Computed values

An O atom (bonded to 2 Ga and 2 Zn; to 1 Ga and 2 Zn without the defect; 3.14 Å from the defect) at an O vacancy (charge +2; the missing O was bonded to 2 Ga and 1 Zn; nearest metals Zn at 1.8 Å, Ga at 2.0 Å, Ga at 2.4 Å, Ga at 3.0 Å and Zn at 3.2 Å) in amorphous gallium zinc oxide with an atomic Ga:Zn ratio of 1:1 was studied in r2SCAN (remark: such values missed their lab check; a learned potential made the glass), where its ¹⁷O quadrupolar coupling constant C_Q equals 2.43 MHz and its quadrupolar asymmetry equals 0.80. gaseous BF3(thf) (name: trifluoro(tetrahydrofuran)boron) was studied in binary-encounter-Bethe (BEB) theory on Hartree-Fock orbitals with an ωB97M-V threshold (remark: this method missed its lab check), where its maximum total electron ionization cross section σ_max equals 14.3 Å². the reaction Co(tmeda)Cl2* → CoCl2* + tmeda* on Si-terminated CoSi2(111) precovered with 8.1 Cl per nm² (1.49 nm² cell, tmeda: tetramethylethylenediamine) was studied in r²SCAN+rVV10//rev-vdW-DF2 (remark: the same calculation in rev-vdW-DF2 missed its lab check on clean surfaces' barriers; the surface itself rearranges; only an estimate, as no saddle converged), where its E_a from the adsorbed reactant equals 2.43 eV and its transition-state energy relative to the gas-phase reactant equals 1.52 eV. Within r²SCAN+rVV10, ZrO2:Gd (Pca2₁, 12.5% cation-site substitution, 3.12% of O sites vacant for charge balance) ((001) film, +2% biaxial strain, one Zr28Gd4O62 SQS, lowest-barrier unconstrained switching path found, 32 f.u.) (remark: not checked against measurements; a more distorted form of the stress-free polar phase is lower) is found to have a ferroelectric switching barrier of 17.3 meV per formula unit. Nb randomly substituted for Rh in Rh [Fm-3m, no. 225] (2.9 defects per 100 lattice sites, static lattice, directionally averaged) was studied in PBEsol + Kubo-Greenwood, where its residual resistivity ρ_0 equals 7.4 μΩ cm and its concentration-normalised residual resistivity of the defects equals 2.6 μΩ cm per % of sites. Within r2SCAN, GaSb (F-43m) with Cd on 1.56% of the Ga sites (2.7×10²⁰ cm⁻³) (periodic array of neutral dopants, at the undoped r2SCAN+rVV10 lattice, no spin-orbit coupling) (remark: the same calculation in HSE06 missed its lab check) is found to have a calculated energy gap change of the dopant-free host with an equal number of holes in a homogeneous neutralizing background of 0.000 eV, an optical gap widening in a charged cell of the undoped host with as many holes and a uniform negative background of 0.308 eV, an optical mass of the pristine host at the same hole density with compensating jellium of 0.305 m_e and a bare plasma energy of the undoped host with the same number of holes in jellium of 1.12 eV. Within r²SCAN+rVV10, the reaction HF(g) → F(surface) + 1/2 H2(g) on F/Nb(110) with 9.8 F atoms nm⁻² adsorbed on the originally clean surface (0.92 nm^2 surface supercell) (remark: this method missed its lab check) is found to have an average reaction energy from zero to this coverage of -2.33 eV. Within HSE06 ΔSCF on r²SCAN geometries, the nearest metal to an H on metal at an O vacancy holding two H (charge 0) in amorphous InGaZnO4 of low density (5.24 g/cm³) (remark: not checked against measurements; a learned potential made the glass; most sites include a lasting rearrangement of the glass) is found to have an average Zn 2p chemical shift at 6 zinc sites from the mean zinc binding energy in the defect-free film of 0.01 eV, a Zn 2p XPS binding-energy shift from the element's average in the defect-free film (lowest of 6 sites occupied by Zn) of -0.38 eV, a highest Zn 2p core-level shift among 6 Zn sites, relative to the mean Zn 2p binding energy of the defect-free film of 0.65 eV and a Zn 2p XPS BE shift variability between sites where the probed atom is Zn (1 SD, n = 6) of 0.35 eV. Within r2SCAN, an unsupported 1.78-nm-thick nanosheet with (10-11) faces, made of Ti [P63/mmc, no. 194] (16-atomic-layer slab, Ti-terminated on both sides with an unrelaxed first interlayer spacing of 0.37 Å) (remark: not checked against measurements; magnetic here, unlike the bulk, perhaps spuriously) is found to have an E − E_bulk per atom at 0 K of 0.237 eV per atom and an effective surface energy γ_eff at 0 K (excess energy per nominal area) of 1.96 J/m2. The reaction Zn (adatom) + Ga (top layer) → Zn (top layer) + Ga (adatom) (an adatom's exchange into the top layer) on clean GaP(110) (1.25 nm² cell) was studied in r²SCAN+rVV10, where its net charge of the reacting Zn atom from Bader analysis of the transition state equals 0.56 e and its net charge of the reacting Ga atom from Bader analysis of the transition state equals 0.44 e. GaAlAs2 (P-4m2) doped with selenium to 3.4×10²⁰ cm⁻³ (1.56% of the arsenic sites) (chemically ordered alloy, periodic neutral impurities, r2SCAN lattice of the undoped host, spin-orbit coupling neglected) was studied in LAK on r²SCAN geometries (remark: not checked against measurements), where its root-mean-square matrix element for electron scattering by dopants, multiplied by the cell volume, at wavevector transfer 1.11 Å⁻¹ and 0.00 eV from the band edge equals 98 eV Å³. Within PBEsol ΔSCF on r²SCAN+rVV10 geometries, a surface Si atom (bonded to 4 O, and to N of the adsorbate; 1.5 Å below the adsorbate-free surface's top heavy atom) beside intact adsorbed (3-aminopropyl)triethoxysilane on dried amorphous SiO2 surface with strained, exposed Si and a free OH density of 1.4 nm⁻² (0.69 nm⁻² coverage) (remark: its lab check passed, but had no case like this; one small patch, and a learned potential made the glass; the surface is metastable, as it has a lower form) is found to have a Si 2p3/2 core-level binding energy (CLBE, from the surface's pre-adsorption vacuum level, aligned to one measured peak) of 108.88 eV and a Si 2p3/2 BE shift from the substrate signal of 0.31 eV.